First-principles data

formula & space group & case & functional & remark & result \\
\hline
initially bare Mo(110), then modified (added S: 4.8 per nm²) & - & recoil ejection of S from the surface, kick along the outward normal to the S atom, which has 3 S-Mo bonds to the surface and is outermost, 0.84 nm² cell at 0 K, one trajectory after a recoil of 6.297 eV & r²SCAN molecular dynamics & - & normal kinetic energy of the S atom at 8.9 fs 4.97 eV; normal kinetic energy of the S atom at 19.91 fs 2.84 eV; normal kinetic energy of the S atom at 35.28 fs 1.37 eV; normal kinetic energy of the S atom at 52.91 fs 0.76 eV; normal kinetic energy of the S atom at 82.58 fs 0.40 eV \\
H-passivated InN(0001) & - & reaction InCH3(g) + H* → InH(CH3)* (insertion in a surface bond) at a surface In atom, three out of four top-layer atoms carry H, 1.30 nm² simulation cell & r²SCAN+rVV10 & - & zero-point energy correction to the adsorption energy before reaction 0.09 eV \\
a 5-atom Sn cluster on a free monolayer of MoS2, with one top S in 16 missing & - & lowest form found, unreacted with the surface & rev-vdW-DF2 & the same calculation in r2SCAN+rVV10 missed its lab check; each separated part has a vacancy of its own; the program warned about an electronic state & adatom detachment energy (one atom, final state an isolated adatom) 0.19 eV \\
B- and P-doped silica glass with B:P:Si = 3:2:14 (simulated as Si₂₈B₆P₄O₇₅) & - & reaction B-O + HBr → B-Br + H-O of one molecule with one B-O bond, attack on B in one BO3 unit, breaking a representative 1.36 Å bond to the O that bridges 1 B and 1 Si at 137° & r²SCAN+rVV10 & this method missed its lab check on reaction energies; the glass is a bond-switching model; the attacked bond doesn't fully break & ΔG of reaction at 25 °C, 1 bar per gas 1.01 eV; ΔG of reaction at 400 °C, 1 bar per gas 1.63 eV; ΔG of reaction at 900 °C, 1 bar per gas 2.44 eV \\
rearranged form of fluorinated α-Al2O3(1-102), with terminal F and bridging F, after adsorbing 4.9 HF per nm² & - & periodic surface cell, 1.22 nm² in area & r²SCAN+rVV10 & a rebuilt layer, which a real surface needn't reach; from a provisional projection & average ICOHP of the intact O–Al back bonds before surface modification (lifted surface O bonded to 2 added H) -5.44 eV; avg. intact O-Al back-bond ICOHP (after modification, lifted surface O bonded to 2 added H) -4.98 eV \\
amorphous oxide of In and Ga in the atomic ratio 1:5 & - & O atom (of a hydroxyl; neighbours Ga at 2.00 Å (which has 5 O), In at 2.23 Å (6 O), Ga at 2.26 Å (6 O); H at 0.981 Å; 0.98 Å from the defect) at interstitial H (charge +1; as a hydroxyl; nearest metals Ga at 2.4 Å, Ga at 2.6 Å, Ga at 2.7 Å, In at 2.8 Å and In at 2.9 Å), 1 eV broadening applied, energy calibrant: measured ZnO peak & r²SCAN with half a core hole & not checked against measurements; a learned potential made the glass & cross section at the 1st of 2 maxima in the O K-edge NEXAFS spectrum 0.84 Mb; X-ray absorption cross-section σ at the 2nd of 2 O K-edge peaks 1.53 Mb \\
OH-functionalized amorphous SiO₂ (4.1 groups/nm²) & - & reaction O-H* + O-GaCl2* → (O)2GaCl* + HCl (later ligand exchange; following O-H* + GaCl3 → O-GaCl2* + HCl; the grafted Ga is bonded to one O and one OH of the surface), simulation box cross-sectional area: 1.45 nm2 & HSE06-D3(BJ)//r²SCAN+rVV10 with a ωB97M-V cluster correction & r2SCAN+rVV10 missed its lab check on barriers; one patch of a glass that a learned potential made; other bonds change too & E(TS) − E(adsorbed products) 0.26 eV; overall activation energy (maximum energy increase from any state to any later state, including desorption) 1.81 eV \\
trigonal W₂C & P3̄1m & substitutional Pt impurity at the C site (PtC), most stable of the symmetry-inequivalent sites & RPBE on r²SCAN geometries & not checked against measurements & Pt impurity formation energy, referenced to bulk Pt and diamond 4.66 eV \\
bare monoclinic HfO2(-111) & - & Zr atom (in Cl3Zr; bonded to 3 Cl, and to 2 O of the surface) of the adsorbed product of the step ZrCl4 → ZrCl3* + Cl*, coverage 0.76 per nm² & r²SCAN ΔSCF on r²SCAN+rVV10 geometries & not checked against measurements; the product may have lower forms; less sure for a transition metal in a compound & Zr 3d5/2 chemical shift referenced to the zirconium atom bonded to 4 Cl in the free ZrCl₄ molecule -1.76 eV; Zr 3d5/2 BE shift, initial-state part (reference: Zr bonded to 4 Cl in gas-phase ZrCl₄) -0.55 eV; screening contribution to the Zr 3d5/2 binding energy shift with respect to Zr bound to 4 Cl atoms in gaseous ZrCl₄ -1.21 eV \\
AlN & - & Ge–Sc defect pair (GeAl–ScAl), charge 0, spin 1/2, about C1 symmetry, nucleus: Sc with 4 N at 2.05 to 2.10 Å, part of the defect, 2.86 Å from the atom with the most spin & PBEsol on HSE06 geometries & this charge is never the stable one & net unpaired spin inside the atomic Voronoi polyhedron 0.179 electrons \\
polar orthorhombic (Pca21) ZrO2 with Ge on 6.25% of the cation sites and Sn on 6.25% of the cation sites & - & stress-free, one quasi-random Zr28Ge2Sn2O64 cell & r²SCAN+rVV10 & - & average effective coordination number of Ge 5.6; average bond length of Ge 1.917 Å; average effective coordination number of Zr 6.4; average bond length of Zr 2.131 Å; average effective coordination number of Sn 6.0; average bond length of Sn 2.078 Å \\
bare GaN(10-10) & - & N atom (bonded to 2 C and Ti; one of 2 alike) of intact adsorbed Ti(NMe2)4, coverage 1.01 per nm² & r²SCAN ΔSCF on r²SCAN+rVV10 geometries & its lab check passed, but had no case like this; partly dissociated, with a bond stretched by over 18% & N 1s binding energy (referenced to the vacuum level of the adsorbate-free surface, calibrated to one measured line) 403.21 eV; N 1s core-level shift with respect to the substrate line 1.43 eV; initial-state component of the N 1s binding energy shift with respect to the substrate line 0.69 eV; relaxation contribution to the N 1s chemical shift with respect to the substrate peak 0.74 eV \\
gas-phase protolysis Ta((CH3)3CN)(N(CH3)2)3 + (CH3)3CNH2 → Ta((CH3)3CNH)((CH3)3CN)(N(CH3)2)2 + HN(CH3)2 & - & - & ωB97M-V//ωB97X-D3(BJ) & this method missed its lab check on activation energies & enthalpy of the singlet transition state relative to the separated reactants at 298 K 9.8 kJ mol⁻¹ \\
gaseous Sc(C5HMe4)3 (C5HMe4 has SMILES Cc1c(C)c(C)[cH-]c1C) & - & derived from a hypothetical crystal (space group R3̄, 2 formula units per primitive cell) with the packing of the Lu analogue & rev-vdW-DF2 & - & permanent electric dipole moment (μ) 0.02 D; harmonic frequency of the softest vibrational mode 49 1/cm; average Sc-C bond distance 2.640 Å \\
a-In–Ga–Zn–O with cation ratio In:Ga:Zn = 1:1:2 & - & In atom (bonded to 5 O; to 6 O without the defect; 2.02 Å from the defect) at an O vacancy with one H 2.4 Å away (charge -1; as H on metal; the missing O was bonded to 1 In, 1 Ga and 2 Zn; the metals nearest to the vacant site are Zn at 1.5 Å, Zn at 1.6 Å, In at 2.0 Å, Ga at 3.0 Å and Ga at 3.6 Å) & DFT-r2SCAN & not checked against measurements; a learned potential made the glass; it may ionize in a larger cell; metals trap two of the electrons, and in HSE06 such forms are almost never as stable as charge +1; includes a lasting rearrangement of the glass; without the cell's charged background, about 0.2 eV higher per unit of positive charge; with the core hole its sign may differ & initial-state ΔBE(In 1s) vs. the In mean in the defect-free film 0.19 eV; In 1s binding energy shift in the initial-state approximation, relative to the same atom without the defect 0.43 eV \\
In/Ta(110) (single adatom) & - & - & DFT-PBEsol & the same calculation in r2SCAN+rVV10 missed its lab check on barriers & hopping diffusion barrier E_hop along the lowest-barrier direction 0.137 eV \\